DFT results

An In atom (bonded to 6 O; to 5 O without the defect; 3.55 Å from the defect) at an O vacancy (charge +2; the missing O was bonded to 2 In and 1 Zn; nearest metals In at 2.2 Å, Ga at 2.4 Å, Zn at 2.7 Å, Ga at 3.0 Å and In at 3.0 Å) in amorphous form of InGaZnO$_4$ was studied in r2SCAN (remark: not checked against measurements; a learned potential made the glass; without the cell's charged background, about 0.2 eV higher per unit of positive charge; with the core hole its sign may differ), where its initial-state indium 1s core-electron binding energy minus its mean value in the film without defects equals -0.40 eV and its initial-state ΔBE(In 1s) vs. the same atom without the defect equals 0.00 eV. An In atom (bonded to 6 O; 2.59 Å from the defect) at interstitial H (charge -1; as a hydroxyl; nearest metals Zn at 2.4 Å, Zn at 2.5 Å, In at 2.6 Å, In at 2.8 Å and In at 3.0 Å) in amorphous In-Ga-Zn-O (In:Ga:Zn = 2:1:1) was studied in r2SCAN (remark: not checked against measurements; a learned potential made the glass; metals trap two of the electrons, and in HSE06 such forms are almost never as stable as charge +1; without the cell's charged background, about 0.2 eV higher per unit of positive charge; with the core hole its sign may differ), where its initial-state indium 1s core-electron binding energy minus its mean value in the film without defects equals 0.13 eV and its initial-state ΔBE(In 1s) vs. the same atom without the defect equals -0.06 eV. An In atom (bonded to 5 O; 3.59 Å from the defect) at an O vacancy holding one H (charge +1; as H on metal; the missing O was bonded to 3 In and 1 Ga; nearest metals Ga at 1.8 Å, In at 2.2 Å, In at 2.3 Å, In at 2.3 Å and In at 3.4 Å) in amorphous In-Ga-Zn-O (In:Ga:Zn = 5:1:3) was studied in r2SCAN (remark: not checked against measurements; a learned potential made the glass; without the cell's charged background, about 0.2 eV higher per unit of positive charge; with the core hole its sign may differ), where its initial-state indium 1s core-electron binding energy minus its mean value in the film without defects equals -0.10 eV and its initial-state ΔBE(In 1s) vs. the same atom without the defect equals -0.02 eV. Within r2SCAN, an In atom (bonded to 6 O; 3.62 Å from the defect) at an O vacancy holding two H (charge 0; as two H on metals; the missing O was bonded to 2 In, 1 Ga and 1 Zn; nearest metals Ga at 2.0 Å, In at 2.4 Å, Zn at 2.4 Å, In at 2.5 Å and In at 3.2 Å) in amorphous In-Ga-Zn-O (In:Ga:Zn = 4:1:1) (remark: not checked against measurements; a learned potential made the glass; with the core hole its sign may differ) is found to have an initial-state indium 1s core-electron binding energy minus its mean value in the film without defects of -0.17 eV and an initial-state ΔBE(In 1s) vs. the same atom without the defect of -0.05 eV. An In atom (bonded to 5 O and 1 H; to 6 O without the defect; 2.31 Å from the defect) at an O vacancy holding two H (charge +2; as one H on metal and a hydroxyl; the missing O was bonded to 4 In; nearest metals In at 2.1 Å, In at 2.2 Å, In at 2.3 Å, In at 2.3 Å and In at 3.4 Å) in amorphous In-Ga-Zn-O (In:Ga:Zn = 10:1:1) was studied in r2SCAN (remark: not checked against measurements; a learned potential made the glass; without the cell's charged background, about 0.2 eV higher per unit of positive charge; with the core hole its sign may differ), where its initial-state indium 1s core-electron binding energy minus its mean value in the film without defects equals 0.25 eV and its initial-state ΔBE(In 1s) vs. the same atom without the defect equals 0.38 eV. An In atom (bonded to 6 O; to 5 O without the defect; 3.38 Å from the defect) at an O vacancy holding one H (charge +1; as H on metal; the missing O was bonded to 3 In and 1 Ga; nearest metals Ga at 1.7 Å, In at 2.2 Å, In at 2.5 Å, Ga at 3.3 Å and In at 3.4 Å) in amorphous indium gallium oxide with an atomic In:Ga ratio of 3:1 was studied in r2SCAN (remark: not checked against measurements; a learned potential made the glass; without the cell's charged background, about 0.2 eV higher per unit of positive charge; with the core hole its sign may differ), where its initial-state indium 1s core-electron binding energy minus its mean value in the film without defects equals 0.04 eV and its initial-state ΔBE(In 1s) vs. the same atom without the defect equals 0.07 eV. Within r2SCAN, an In atom (bonded to 5 O; 2.76 Å from the defect) at an O vacancy holding two H (charge +2; as one H on metal and a hydroxyl; the missing O was bonded to 4 In; nearest metals In at 2.0 Å, In at 2.3 Å, In at 2.4 Å, In at 3.0 Å and In at 3.7 Å) in amorphous form of In$_2$O$_3$ (remark: not checked against measurements; a learned potential made the glass; without the cell's charged background, about 0.2 eV higher per unit of positive charge; with the core hole its sign may differ) is found to have an initial-state indium 1s core-electron binding energy minus its mean value in the film without defects of 0.40 eV and an initial-state ΔBE(In 1s) vs. the same atom without the defect of 0.13 eV.